Task: estimate the PBEsol ΔSCF on r²SCAN+rVV10 geometries result for a Si atom (bonded to 4 Cl, and to O of the surface) of intact adsorbed SiCl4 on hydroxylated anatase TiO2 (001) facet with 4.7 singly coordinated OH groups per nm² (0.78 nm⁻² coverage) (remark: not checked against measurements; the real surface's full reconstruction is left out).
Answer: shift in Si 2p3/2 core ionisation energy relative to silicon attached to 4 Cl in SiCl4 gas -1.49 eV

Task: estimate the RPBE ΔSCF on r²SCAN+rVV10 geometries result for a Si atom (bonded to 3 Cl and Si) of intact adsorbed Si2Cl6 on clean Al(111) (0.91 nm⁻² coverage) (remark: not checked against measurements; partly dissociated, with a bond stretched by over 18%; at best metastable, as a reacted form is lower).
Answer: vacuum-referenced Si 2p3/2 binding-energy shift (work function of the adsorbate-free surface added) vs. gas-phase Si2Cl6 (Si bonded to 3 Cl and Si) -2.74 eV

Q: What does RPBE ΔSCF on r²SCAN+rVV10 geometries give for a Si atom (in a molecule with no bond to the surface; bonded to N and 3 C) of intact adsorbed SiMe3(NMe2) on Ru(0001), with a full layer of H in fcc hollows (coverage 0.99 per nm²) (remark: not checked against measurements; the hole is probably overscreened in this small cell)?
A: The core-level Si 2p3/2 binding-energy shift (relative to Si bonded to N and 3 C in gaseous SiMe3(NMe2), after adding the adsorbate-free surface's work function) is -0.73 eV.

Q: What does r²SCAN ΔSCF on r²SCAN+rVV10 geometries give for a Si atom (in H2ISi; bonded to 2 H and I, and to Cl of the surface) of reacted SiH2I2 (split into ClH2ISi (with Cl from the slab, with no bond to the surface) and I (on Ge)) on Cl/Si0.5Ge0.5(100)-(2×1) with two Cl per dimer, one on each atom (0.82 nm⁻² coverage) (remark: not checked against measurements; one random arrangement of the alloy; other products may be lower)?
A: The binding-energy shift ΔEB of the Si 2p3/2 level from that of Si bound to 2 H and 2 I in gaseous SiH2I2 is -0.74 eV, the initial-state component of the Si 2p3/2 chemical shift with respect to silicon bonded to 2 hydrogen and 2 iodine atoms in gaseous SiH2I2 is 0.09 eV and the relaxation part of the Si 2p3/2 XPS chemical shift relative to silicon bonded to 2 hydrogen and 2 iodine atoms in gas-phase SiH2I2 is -0.83 eV.

Task: estimate the r²SCAN ΔSCF on r²SCAN+rVV10 geometries result for a Si atom (in Cl4Si2; bonded to 3 Cl and Si) of the adsorbed product of the step O-H* + O-Si(SiCl3)Cl2* → (O)2Si(SiCl3)Cl* + HCl (earlier: Si2Cl6 binds at O-H and loses Cl as HCl; SiCl3 = trichlorosilyl) on α-Al2O3 (0001) (hydroxylated, bridging OH: 15.3 nm⁻²) (0.73 nm⁻² coverage) (remark: not checked against measurements; the product may have lower forms).
Answer: ΔBE(Si 2p3/2) vs. Si bonded to 3 Cl and Si in Si2Cl6(g) -2.14 eV, initial-state Si 2p3/2 CLS vs. Si with 3 Cl and one Si as nearest neighbors in Si2Cl6 vapor -1.33 eV and ΔBE_final-state(Si 2p3/2) vs. Si bonded to 3 Cl and Si in Si2Cl6(g) -0.81 eV

Task: estimate the PBEsol ΔSCF on r²SCAN+rVV10 geometries result for a Si atom (bonded to 3 Cl and Si, and to 2 O of the surface) of intact adsorbed Si2Cl6 on HfO2 (amorphous, 6.7 surface OH per nm²) (0.84 nm⁻² coverage) (remark: not checked against measurements; one small patch, and a learned potential made the glass; at best metastable, as a reacted form is lower).
Answer: ΔBE(Si 2p3/2) vs. Si bonded to 3 Cl and Si in Si2Cl6(g) -2.30 eV

Task: estimate the HSE06 ΔSCF on r²SCAN+rVV10 geometries result for a Si atom (bonded to 4 Cl, and to F of the surface) of intact adsorbed SiCl4 on AlN(0001), with three F for every four top Al atoms (coverage 1.00 per nm²) (remark: not checked against measurements; the slab has an unscreened polarization field; at best metastable, as a reacted form is lower; a bond of the surface opens).
Answer: shift in Si 2p3/2 core ionisation energy relative to silicon attached to 4 Cl in SiCl4 gas 1.01 eV

Task: estimate the r²SCAN ΔSCF on r²SCAN+rVV10 geometries result for a Si atom (in C3H9Si; bonded to 3 C, and to 3 Cu of the surface) of the adsorbed product of the step SiHMe3 → SiMe3* + H* on clean Cu(111) (1.14 nm⁻² coverage) (remark: not checked against measurements; the product may have lower forms).
Answer: core-level Si 2p3/2 binding-energy shift (relative to Si bonded to H and 3 C in gaseous SiHMe3, after adding the adsorbate-free surface's work function) -1.61 eV, initial-state part of the Si 2p3/2 shift (relative to Si bonded to H and 3 C in gaseous SiHMe3, after adding the adsorbate-free surface's work function) 1.28 eV and final-state (screening) part of the Si 2p3/2 shift (relative to Si bonded to H and 3 C in gaseous SiHMe3, after adding the adsorbate-free surface's work function) -2.89 eV

Q: What does r²SCAN ΔSCF on r²SCAN+rVV10 geometries give for a Si atom (bonded to 2 H and N, and to 2 O of the surface) of intact adsorbed SiH3(NiPr2) on hydroxylated (-111) surface of monoclinic ZrO2 with 4.5 bridging OH groups per nm² (0.75 nm⁻² coverage) (remark: not checked against measurements; a bond of the surface opens)?
A: The Si 2p3/2 photoelectron binding-energy shift ΔEb, taking Si bonded to 3 H and N in gaseous SiH3(NiPr2) as zero is -0.93 eV, the initial-state contribution to the Si 2p3/2 core-level shift relative to Si bonded to 3 H and N in gaseous SiH3(NiPr2) is 0.66 eV and the final-state effect on the silicon 2p3/2 binding-energy shift relative to silicon bonded to 3 H and N in gas-phase SiH3(NiPr2) is -1.59 eV.